{"compound": "O9Ta3Y", "space_group": "P21/m, monoclinic", "system": "Cu interstitial (Cu_i)", "method": "r²SCAN, against HSE06's band edges", "defect's donor level, below the conduction-band bottom [eV]": 0.08, "defect's deepest level, from the nearer band edge [eV]": 2.27}
{"compound": "NbTeSeI2", "space_group": "P-1", "system": "interstitial H", "method": "r²SCAN+rVV10, against HSE06's band edges", "defect's donor level, below the conduction-band bottom [eV]": 0.92, "defect's acceptor level, above the valence-band top [eV]": 0.53, "defect's deepest level, from the nearer band edge [eV]": 0.53, "formation energy of interstitial H⁺ at the valence-band top, from H2 gas [eV]": 1.37}
{"compound": "CuLiMgS4Si", "space_group": "I-4, tetragonal", "system": "Ni atom occupying a Cu lattice site (NiCu)", "method": "r²SCAN, against HSE06's band edges", "defect's donor level, below the conduction-band bottom [eV]": 2.49, "defect's acceptor level, above the valence-band top [eV]": 2.74, "defect's deepest level, from the nearer band edge [eV]": 1.22, "peak energy of the acceptor's emission [eV]": 2.18, "defect's classical barrier to capture [eV]": 3.84}
{"compound": "Rb12Zn17GeS24", "space_group": "C2", "system": "Li on Zn's site", "method": "r²SCAN, against HSE06's band edges", "defect's donor level, below the conduction-band bottom [eV]": 1.37, "defect's deepest level, from the nearer band edge [eV]": 1.26, "defect's acceptor level, above the valence-band top [eV]": 1.26}
{"compound": "alpha-PbO2-type SnO2", "space_group": "Pbcn", "system": "N on O's site", "method": "r²SCAN+rVV10, against HSE06's band edges", "defect's donor level, below the conduction-band bottom [eV]": 1.84, "dopant acceptor level above the valence-band top [eV]": 2.90, "defect's deepest level, from the nearer band edge [eV]": 1.37}
{"compound": "As3B4S4", "space_group": "P312, trigonal", "system": "H interstitial (H_i)", "method": "r²SCAN+rVV10, against HSE06's band edges", "defect's donor level, below the conduction-band bottom [eV]": 1.08, "defect's acceptor level, above the valence-band top [eV]": 1.25, "defect's deepest level, from the nearer band edge [eV]": 1.00, "formation energy of interstitial H⁺ at the valence-band top [eV]": 0.88}
{"compound": "BiLaO6SrZn", "space_group": "P21, monoclinic", "system": "Li atom occupying a Zn lattice site (LiZn)", "method": "r²SCAN, against HSE06's band edges", "defect's donor level, below the conduction-band bottom [eV]": 1.74, "defect's acceptor level, above the valence-band top [eV]": 0.66, "defect's deepest level, from the nearer band edge [eV]": 0.66}
{"compound": "Al2BeN4Si", "space_group": "Pna21, orthorhombic", "system": "Co interstitial (Co_i)", "method": "r²SCAN, against HSE06's band edges", "defect's donor level, below the conduction-band bottom [eV]": 1.98, "defect's deepest level, from the nearer band edge [eV]": 1.98, "defect's acceptor level, above the valence-band top [eV]": 4.40}